trigonal SnCoTeO6 (P-31c, no. 163); r2SCAN+U; average on-site harmonic force constant for cobalt: 109 N/m; average on-site harmonic force constant for tin: 447 N/m; average on-site harmonic force constant for tellurium: 738 N/m; average on-site harmonic force constant for oxygen: 239 N/m
orthorhombic NiSeO4 (nickel(II) selenate) (Cmcm, no. 63); r2SCAN+U; average on-site harmonic force constant for nickel: 182 N/m; average on-site harmonic force constant for selenium: 915 N/m; average on-site harmonic force constant for oxygen: 271 N/m
monoclinic Co6Ba4F19 (C2, no. 5); r2SCAN+U; average on-site harmonic force constant for barium: 102 N/m; average on-site harmonic force constant for cobalt: 191 N/m; average on-site harmonic force constant for fluorine: 88 N/m
tetragonal V4SrCs2O12 (P4/mmm, no. 123); r²SCAN; average on-site harmonic force constant for cesium: 35 N/m; average on-site harmonic force constant for strontium: 88 N/m; average on-site harmonic force constant for vanadium: 801 N/m; average on-site harmonic force constant for oxygen: 254 N/m
CuIn4AlSe8 (P-42m); r2SCAN+rVV10; average on-site harmonic force constant for copper: 59 N/m; average on-site harmonic force constant for indium: 138 N/m; average on-site harmonic force constant for aluminum: 166 N/m; average on-site harmonic force constant for selenium: 122 N/m
BaTb2PdO5 (P4/mbm); r²SCAN; average on-site harmonic force constant for barium: 92 N/m; average on-site harmonic force constant for terbium: 220 N/m; average on-site harmonic force constant for palladium: 402 N/m; average on-site harmonic force constant for oxygen: 169 N/m
monoclinic SnTeSe4 (C2/m, no. 12); r2SCAN+rVV10; average on-site harmonic force constant for tin: 134 N/m; average on-site harmonic force constant for tellurium: 122 N/m; average on-site harmonic force constant for selenium: 86 N/m
BaSnTe2 (P21/c); r2SCAN+rVV10; average on-site harmonic force constant for barium: 58 N/m; average on-site harmonic force constant for tin: 72 N/m; average on-site harmonic force constant for tellurium: 70 N/m
tetragonal Mo2LaRbO8 (P4/nnc, no. 126); r²SCAN; average on-site harmonic force constant for rubidium: 29 N/m; average on-site harmonic force constant for lanthanum: 171 N/m; average on-site harmonic force constant for molybdenum: 956 N/m; average on-site harmonic force constant for oxygen: 244 N/m
cubic AgSrBaSb (F-43m, no. 216); r2SCAN+rVV10; average on-site harmonic force constant for barium: 59 N/m; average on-site harmonic force constant for strontium: 44 N/m; average on-site harmonic force constant for silver: 18 N/m; average on-site harmonic force constant for antimony: 60 N/m
cubic SnZr3O8 (P-43m, no. 215); r²SCAN; average on-site harmonic force constant for zirconium: 302 N/m; average on-site harmonic force constant for tin: 440 N/m; average on-site harmonic force constant for oxygen: 223 N/m
tetragonal UCs4Se5 (I4, no. 79); r2SCAN+rVV10; average on-site harmonic force constant for cesium: 31 N/m; average on-site harmonic force constant for uranium: 290 N/m; average on-site harmonic force constant for selenium: 76 N/m